With DFT (LDA), we obtain for TiVWSi6 (Fmm2) a D(E) averaged from about 0.2 eV below to about 0.2 eV above EF of 0.304 states/eV per atom.
With DFT (r2SCAN), we obtain for ZnPbAsSb (Cc) (in the ZnSnAsSb lattice) a D(E) averaged from about 0.2 eV below to about 0.2 eV above EF of 0.051 states/eV per atom.
Calculations on the V-Cu-Zn compound V₂Cu₃Zn (P4/mmm) with DFT (PBEsol) yield a D(E) averaged from about 0.2 eV below to about 0.2 eV above EF of 0.878 states/eV per atom, a G_VRH of 56.75 GPa, a Young's modulus E in the Hill approximation of 153.1 GPa, a C11 of 218.9 GPa, a C12 of 134.7 GPa and a C13 of 147.3 GPa.
With LAK, we obtain for LaIr₂B₂N (I4/mmm) a D(E) averaged from about 0.2 eV below to about 0.2 eV above EF of 0.146 states/eV per atom.
Calculations on HfRu4Pt (F-43m) (on the lattice of HfCo4Pt) with DFT (LDA) yield a D(E) averaged from about 0.2 eV below to about 0.2 eV above EF of 1.172 states/eV per atom.
With DFT (r2SCAN), we obtain for hafnium zirconium ruthenium nitride (HfZr₂RuN₄) (P-6m2) (in the HfZr₂TiN₄ lattice) a D(E) averaged from about 0.2 eV below to about 0.2 eV above EF of 0.462 states/eV per atom.
With hybrid DFT (HSE06), we obtain for the Ti-Pd-In compound TiPdIn (P6₃/mmc) (in the TiPdAl lattice) a D(E) averaged from about 0.2 eV below to about 0.2 eV above EF of 0.443 states/eV per atom.
Calculations on HfIr4Al3 (P4/mmm) with DFT (r2SCAN) yield a D(E) averaged from about 0.2 eV below to about 0.2 eV above EF of 0.229 states/eV per atom.
With DFT (r2SCAN), we obtain for CsCl-type CoSi (Pm-3m) (+4.5% shear strain between [001] and [110]) a D(E) averaged from about 0.2 eV below to about 0.2 eV above EF of 0.506 states/eV per atom, a mean Fermi speed of 2.551 10⁵ m/s, a DOS spin polarization near EF of -65.34 %, a maximum site-projected spin moment of 0.966 μB, a total energy per atom referenced to zero strain of 6.744 meV atom⁻¹ and a shear component of the stress tensor of 4.661 GPa.
Calculations on Zr₃S₄Te₂ (P3m1) with r2SCAN+rVV10 yield a D(E) averaged from about 0.2 eV below to about 0.2 eV above EF of 0.207 states/eV per atom.
With hybrid DFT (HSE06), we obtain for Lu2C (P-3m1) a D(E) averaged from about 0.2 eV below to about 0.2 eV above EF of 0.448 states/eV per atom and a mean Fermi speed of 2.855 10⁵ m/s.
With r2SCAN+rVV10, we obtain for the Mg-Ni-Al compound MgNi₂Al (P4/mmm) a D(E) averaged from about 0.2 eV below to about 0.2 eV above EF of 0.533 states/eV per atom and a mean Fermi speed of 4.838 10⁵ m/s.
Calculations on the Zr-Rh-Ag compound ZrRh₂Ag (P4/mmm) with SCAN yield a D(E) averaged from about 0.2 eV below to about 0.2 eV above EF of 0.882 states/eV per atom and a mean Fermi speed of 3.038 10⁵ m/s.
Calculations on the V-Cr compound V₄Cr (R-3m) (pressurized to 12 GPa) with r2SCAN+SOC yield a D(E) averaged from about 0.2 eV below to about 0.2 eV above EF of 1.249 states/eV per atom.
With r2SCAN+rVV10, we obtain for the V-Cu compound VCu₃ (Fm-3m) a D(E) averaged from about 0.2 eV below to about 0.2 eV above EF of 0.532 states/eV per atom and a mean Fermi speed of 2.944 10⁵ m/s.
Calculations on SbGeSi₆ (R3) with HSEsol+SOC yield a D(E) averaged from about 0.2 eV below to about 0.2 eV above EF of 0.273 states/eV per atom.
Calculations on the Mg-Cd compound Mg₃Cd (Pm-3m) with WC yield a D(E) averaged from about 0.2 eV below to about 0.2 eV above EF of 0.414 states/eV per atom.
With DFT (PBEsol), we obtain for PdSe (palladium(II) selenide) (P4₂/mmc) (pressurized to 1.5 GPa) a D(E) averaged from about 0.2 eV below to about 0.2 eV above EF of 0.322 states/eV per atom, a mean Fermi speed of 2.538 10⁵ m/s, a directionally averaged bare plasma frequency of 1.592 eV, a Drude ħω_p (ab-plane component) of 1.400 eV, a c-axis unscreened plasma energy of 1.919 eV and a ρ0λ averaged over transport directions of 61.66 10⁻¹⁶ Ω m².
Calculations on TiTaRe2Mo4 (R-3m) with hybrid DFT (HSE06) yield a D(E) averaged from about 0.2 eV below to about 0.2 eV above EF of 0.310 states/eV per atom.
With HLE17, we obtain for barium iridium gold nitride (Ba₂IrAuN) (P4/mmm) a D(E) averaged from about 0.2 eV below to about 0.2 eV above EF of 0.410 states/eV per atom.
With rMS-RPBEl, we obtain for the Rh-In compound Rh₂In₃ (P-3m1) (pressurized to 16 GPa) a D(E) averaged from about 0.2 eV below to about 0.2 eV above EF of 0.581 states/eV per atom.
With hybrid DFT (HSE06), we obtain for NaZrS2 (R-3m) a D(E) averaged from about 0.2 eV below to about 0.2 eV above EF of 0.313 states/eV per atom and a mean Fermi speed of 6.431 10⁵ m/s.
With DFT (PBEsol), we obtain for Sc₄As₃S (Cmmm) a D(E) averaged from about 0.2 eV below to about 0.2 eV above EF of 0.234 states/eV per atom, a G_VRH of 63.59 GPa, a Young's modulus E in the Hill approximation of 156.3 GPa, a Voigt-Reuss-Hill Poisson ratio ν_VRH of 0.229, a polycrystalline P-wave velocity of 6.178 km s⁻¹ and an isotropic aggregate VS of 3.664 km s⁻¹.
Calculations on tin scandium selenide (Sn₂Sc₂Se₅) (P-3m1) with SOGGA yield a D(E) averaged from about 0.2 eV below to about 0.2 eV above EF of 0.084 states/eV per atom.
Calculations on the Pd-Ag-Sn compound Pd₂AgSn₂ (P3m1) with DFT (LDA) yield a D(E) averaged from about 0.2 eV below to about 0.2 eV above EF of 0.340 states/eV per atom.
With hybrid DFT (HSE06), we obtain for PdCoO₂ delafossite (+1.6% biaxial strain parallel to (10-10), zero out-of-plane strain) a D(E) averaged from about 0.2 eV below to about 0.2 eV above EF of 0.082 states/eV per atom, a total energy per atom referenced to zero strain of 9.909 meV atom⁻¹ and a ⟨σ∥⟩ (tension positive) of 9.396 GPa.
Calculations on titanium vanadium antimonide (TiV₅Sb₂) (P-4m2) with DFT (PBEsol) yield a D(E) averaged from about 0.2 eV below to about 0.2 eV above EF of 1.145 states/eV per atom, a G_VRH of 55.73 GPa, a Young's modulus E in the Hill approximation of 151.4 GPa, a C11 of 278.6 GPa, a C12 of 129.2 GPa and a C13 of 135.5 GPa.
With DFT (PBEsol), we obtain for Pd3In (Pm-3m) a D(E) averaged from about 0.2 eV below to about 0.2 eV above EF of 0.829 states/eV per atom and a mean Fermi speed of 3.496 10⁵ m/s.
With r2SCAN+D4, we obtain for Al₂In₂N₂PAs (Pmm2) (+2% biaxial strain parallel to (100), zero out-of-plane strain) a D(E) averaged from about 0.2 eV below to about 0.2 eV above EF of 0.129 states/eV per atom.
With MS-PBEl, we obtain for Mo₂PdTe₃Se₃ (R3) a D(E) averaged from about 0.2 eV below to about 0.2 eV above EF of 0.763 states/eV per atom and a maximum site-projected spin moment of 0.001 μB.
With r2SCAN+rVV10, we obtain for the Cu-Ni-Sn compound CuNiSn₄ (R-3m) a D(E) averaged from about 0.2 eV below to about 0.2 eV above EF of 0.326 states/eV per atom.
With optB88-vdW, we obtain for magnesium yttrium rhodium silicide (Mg₃Y₃RhSi₂) (P-62m) a D(E) averaged from about 0.2 eV below to about 0.2 eV above EF of 0.516 states/eV per atom.